DFT results

Calculations on the neutral indium vacancy (site 1 of 3) in AlGa₄In₃N₈ (No. 156) (48 atoms per supercell) with r²SCAN yield an average displacement of first-nearest-neighbor atoms away from the defect site of 0.072 Å and a largest atomic shift in the host crystal of 0.119 Å.
Calculations on a neutral calcium antisite on the bismuth site in BiCaBaBr (No. 166) (32 atoms per supercell) with r²SCAN yield an average displacement of first-nearest-neighbor atoms away from the defect site of 0.062 Å and a largest atomic shift in the host crystal of 0.642 Å.
With r²SCAN, we obtain for a neutral Ni-on-Pd antisite in SrPdNiSb2 (P4/nmm) (30-atom cell) an average displacement of first-nearest-neighbor atoms away from the defect site of -0.096 Å and a largest atomic shift in the host crystal of 0.251 Å.
With r²SCAN, we obtain for a neutral tellurium antisite on the germanium site in HgCuAgGeTe₄ (No. 82) (32 atoms per supercell) an average displacement of first-nearest-neighbor atoms away from the defect site of 0.299 Å and a largest atomic shift in the host crystal of 0.309 Å.
With r²SCAN, we obtain for a neutral scandium antisite on the yttrium site in Sc₂YO₄ (No. 63) (42 atoms per supercell) an average displacement of first-nearest-neighbor atoms away from the defect site of -0.065 Å and a largest atomic shift in the host crystal of 0.113 Å.
Calculations on the neutral indium vacancy (next to 1 Ag, 6 In and 5 Ni) in In₉AgNi₅ (No. 157) (30 atoms per supercell) with r²SCAN yield an average displacement of first-nearest-neighbor atoms away from the defect site of -0.085 Å and a largest atomic shift in the host crystal of 0.423 Å.
With r²SCAN, we obtain for a neutral scandium antisite on the aluminum site in Al₂Cu₄TiSc (No. 70) (32 atoms per supercell) an average displacement of first-nearest-neighbor atoms away from the defect site of 0.047 Å and a largest atomic shift in the host crystal of 0.093 Å.
Calculations on the neutral manganese vacancy in AlCrMnO₄ spinel (No. 74) (28 atoms per supercell) with r²SCAN yield an average displacement of first-nearest-neighbor atoms away from the defect site of 0.082 Å and a largest atomic shift in the host crystal of 0.101 Å.